crystal  symmetry  theory  remark  formation energy [eV per atom]
Rh3Ni2  #166  optPBE-vdW  -  0.05
B3AlSb3As  #25  HSE06  doubtful: it includes the strain energy of another functional's geometry  0.20
Co3Ni2Cu  #12  r2SCAN  -  0.03
Ti2TaNbNi2Ge10  #139  PBEsol  -  -0.13